[GGA-PBEsol] MgNiTh2N4 [Pmm2, #25], +4.5% [001]/[100] shear strain: electronic density of states near the Fermi level (within about 0.2 eV) = 0.240 states/eV per atom, strain energy per atom = 3.298 meV/atom, shear stress τ = 1.593 GPa
[rMS-RPBEl] Ta4NiAl [I422, #97]: formation enthalpy = -0.16 eV atom⁻¹